Computed values

We ran rev-vdW-DF2 on Al(N(CH3)2)(acac) adsorbed on Al-terminated θ-CuAl2(001) (acac: acetylacetonate) and found that its work function shift on adsorption at 1 adsorbate per 1.83 nm² is -0.33 eV and its highest harmonic vibrational frequency of the adsorbate is 3045 cm^-1. We ran r2SCAN+rVV10 on Si2H6 on the bare titanium (0001) surface (coverage 0.84 per nm², reacted: split into Si2H2 (on Ti) and 4 × H (on Ti), 4 Si-H bonds opened) (remark: the slab's magnetism is unchecked; the slab's magnetism is probably much exaggerated) and found that its ΔΦ is 0.35 eV and its unsigned net spin moment of the adsorbate by Hirshfeld population analysis is 0.22 μB.